DFT results

Crystal  Space group  Case  Theory  Result
Ti5Mn4  C2/m  double counting: fixed, bands: pbesol, kelvin: 600  PBEsol+DMFT at 600 K with a fixed double counting, paramagnetic  computed paramagnetic-phase band gap from dynamical mean-field theory 0.0 eV; mass enhancement m*/m from DFT+DMFT 1.40; γ_DMFT per f.u. 40.9 mJ/(mol K²); max. long-lived local moment mz (DMFT, PM phase) 0.90 μB; maximum DMFT instantaneous local moment √⟨m_z²⟩ 2.26 μB
Zr2MnB6  Pbam  -  r²SCAN  G 210 GPa; Young's modulus of elasticity 473 GPa
Zn₂CaF₆  P3̄1m, trigonal  -  r²SCAN  bulk modulus 84 GPa
Ca₄P₂Se  Pnma, orthorhombic  -  r²SCAN  mean atomic volume 26.1 Å^3/atom